MnRhAsO (P4/nmm), N substituting for O, 1 in 8 by hybrid DFT (HSE06) (remark: doubtful: it includes the strain energy of another functional's geometry) -> substitution energy 3.06 eV
Sc<sub>5</sub>As<sub>4</sub>Se (C2/m, No. 12), Sb atom occupying an As lattice site (Sb<sub>As</sub>) (site 2 of 2), 1 in 12 by optPBE-vdW (remark: doubtful: it includes the strain energy of another functional's geometry) -> substitution energy 1.21 eV